When a substitutional Bi impurity (Bi_Si) (site 2 of 4) in Si (C2/m, monoclinic) (on 1 of 32 sublattice sites) is calculated with SCAN, the theoretical widest gap in the density of states around E_F is 0.310 eV and the theoretical electronic gap between occupied and empty levels is 0.000 eV. Measurements on undoped Si (diamond-type) find a band gap of 1.1 eV (indirect).
When HfSi2N4 (Cc, monoclinic) is calculated with PET-OMat-S (machine-learned potential), the formation energy from the elements is -1.2 eV/atom.
When a neutral vacancy on the Sn sublattice (V_Sn) (site 3 of 3) in tin silicide Sn3Si2 (R-3m, rhombohedral) (30-atom supercell, Sn-rich conditions) is calculated with GGA-PBE, the defect formation energy is 1.2 eV.
We ran GGA-PBEsol on the (100) surface of RbMoRuAs2 (I-4m2) (7.8 Å film) and found that its WF is 3.8 eV.
We ran GGA-PBEsol on Fe2Ni (I4/mmm) and found that its formation energy from the elements is 0.0 eV/atom.
When Ta2O2F3 (C2/c, monoclinic) is calculated with GGA-PBE (remark: doubtful), the DOS within ~0.4 eV of E_F is 0.380 states/eV per atom.
We ran SevenNet-l3i5 (machine-learned potential) on substitutional Ti on the Zr site (Ti_Zr) in C15 ZrV2 (Fd-3m, cubic) (on 1 of 8 sublattice sites) and found that its substitution energy is 0.0 eV.
We ran GGA-PBEsol on Hf2Zr3N5 (C2/m) and found that its a-axis lattice constant is 10.66 Å, its unit-cell parameter b is 3.197 Å, its cell parameter along the c axis is 7.855 Å, its crystallographic density D_x is 9.995 g cm⁻³, its average nearest-neighbor distance ⟨d_NN⟩ is 2.247 Å and its conventional-cell β is 119.6 degrees.
We ran SevenNet-l3i5 (machine-learned potential) on the (11-20) surface of Ti2VCN2 (P3m1) (8.9 Å film) and found that its γ_surf is 2.4 J/m2.
We ran PET-OMAD-S (machine-learned potential) on a neutral vacancy on the W sublattice (V_W) in orthorhombic WB (28-atom supercell, W-rich conditions) and found that its defect formation energy is 1.5 eV.
We ran GGA-PBE on Zr2TiPdSi4 (Pm) (remark: doubtful: it includes the strain energy of another functional's geometry) and found that its formation energy from the elements is -0.6 eV/atom.
We ran PET-MAD-S 1.6 (machine-learned potential) on Pt (Fm-3m, cubic) and found that its VRH shear modulus G is 29.00 GPa, its isotropic Young's modulus in the Voigt–Reuss–Hill (VRH) scheme is 83.25 GPa, its second-order elastic constant C11 is 242.2 GPa, its second-order elastic constant C12 is 201.1 GPa, its second-order elastic constant C44 is 36.50 GPa and its ν_VRH is 0.435. Experimentally, it has a shear modulus of 61 GPa (fcc), a Young's modulus of 170 GPa (polycrystal, wire), a C11 of 346.7 GPa (cubic, single crystal), a C12 of 251 GPa (cubic, single crystal, 298 K), a C44 of 76 GPa (fcc) and a Poisson's ratio of 0.39 (fcc, 293 K).
We ran GGA-PBEsol on a neutral vacancy on the K sublattice (V_K) in cesium potassium fluoride CsKF2 (P4/mmm, tetragonal) (32-atom simulation cell) and found that its average nearest-neighbor outward relaxation at the defect site is 0.314 Å and its max. displacement of host atoms is 0.331 Å.
We ran r²SCAN on a neutral vacancy on the Si sublattice (V_Si) (site 2 of 2) in SnSi2Ge3 (P3m1, trigonal) (24-atom supercell, elemental reference states) (remark: doubtful: it includes the strain energy of another functional's geometry) and found that its defect formation energy is 2.6 eV.
We ran GGA-PBEsol on substitutional Se on the Cl site (Se_Cl) in a sheet of ZrNCl (on 1 of 8 sublattice sites) and found that its theoretical widest gap in the density of states around E_F is 1.594 eV and its theoretical electronic gap between occupied and empty levels is 0.000 eV.
When Sn2SiGeO8 (P1, triclinic) is calculated with SevenNet-0 (machine-learned potential), the bulk modulus B_0 is 22 GPa.